compound; symmetry; functional; remark; net moment [μB/atom]
HfMg2O4; P4122; hybrid DFT (HSE06); -; 0.00
InNb4Ti; Amm2; DFT (r2SCAN); -; 0.00
Ag24S8ClF7; R3; DFT (r2SCAN); -; 0.00
Hf7MnBa16O32; P4/mmm; DFT (r2SCAN); -; 0.00
Pd2S; Pnma; DFT (r2SCAN); -; 0.00
H12O4HfIrF12; P-1; r²SCAN+rVV10; the magnetic order is undecided; 0.03
AlSbO3; R-3; optB86b-vdW; -; 0.00
La2Zr3Ge4; Pnma; DFT (r2SCAN); -; 0.20
MnTaO4; I41md; hybrid DFT (HSE06); -; 0.00
ordered Ta0.625Nb0.375; P4/mmm; DFT (r2SCAN); -; 0.00
Cd2Nb3N; P4132; DFT (r2SCAN); -; 0.00
ZrSc8N6; R-3; DFT (LDA); -; 0.00
LaKTe4; P4/nbm; DFT (r2SCAN); -; 0.00
Ba8Zr3Sb4O24; I4/mmm; hybrid DFT (HSE06); -; 0.00
tetragonal cadmium diphosphide; -; DFT (r2SCAN); -; 0.00
Rh2Ca2Sb; C2/c; DFT (r2SCAN); -; 0.00